RPA, on RPBE's structures predicts that a (11-21)-oriented surface of B6MoTi2 (P6/mmm) (sites: 1) has an adsorption energy of Cl in the RPA of -1.32 eV, an adsorption energy of OH in the RPA of -1.13 eV and an adsorption energy of Cl less that of OH in the RPA of -0.19 eV.